First-principles data

| compound | symmetry | method | average DOS within approximately ±0.2 eV of the Fermi level [states/eV per atom] | Fermi velocity averaged over the Fermi surface [10⁵ m/s] |
|---|---|---|---|---|
| GaBAsSb | #156 | rSCAN | 0.355 | 9.309 |
| ZrTi | P-3m1 | DFT-PBEsol | 1.045 | 2.492 |